Calculated properties

Q: What does r2SCAN give for BaGaAsO in P63mc?
A: The refractive indices for light polarised (across c) is 3.004 and the refractive indices for light polarised (along c) is 2.233.

Q: What does r2SCAN give for SrWN3 in C2/m (remark: without LO-TO splitting)?
A: The highest zone-center phonon frequency is 969 cm-1.

Q: What does r²SCAN and r²SCAN+rVV10 give for RbCaBr3 in Pnma?
A: The static dielectric constant is 6.4.

Q: What does r2SCAN give for CaSbAsO6 in P-31c (at 300 K)?
A: The frequency below which heat is carried in 100 nm grains (50%) is 105 cm-1 and the frequency below which heat is carried in 100 nm grains (90%) is 255 cm-1.

Q: What does r2SCAN give for barium yttrium oxide (BaY2O4) in Cmcm?
A: The highest phonon frequency is 600 cm-1, the highest longitudinal phonon frequency at gamma is 600 cm-1, the mean phonon frequency is 274 cm-1, the Debye temperature of the mean phonon frequency is 525 K, the widest phonon gap is 0 cm-1 and the zero point energy is 50.9 meV/atom.

Q: What does HSE06 give for the Al 2p3/2 core level of Cu2AlBS4 in I-4?
A: The binding energy from the valence band top is 73.41 eV.

Task: estimate the r²SCAN+rVV10 result for Ba6PtS5 in C2/m (evaluated at temperature T = 600 K).
Answer: lattice thermal conductivity 1.7 W/(m K), isotopically pure lattice thermal conductivity 1.7 W/(m K), lattice thermal conductivity in 100 nm grains 1.2 W/(m K), lattice thermal diffusivity 1.4 mm²/s, isochoric heat capacity 1.26 MJ/(m³ K) and heat capacity weighted anharmonic linewidth percent of frequency 4.7

Q: What does r2SCAN give for TiPtSi in Pnma?
A: The percent change of axes for 1 percent of volume (a) is 0.39, the percent change of axes for 1 percent of volume (b) is 0.34 and the percent change of axes for 1 percent of volume (c) is 0.27.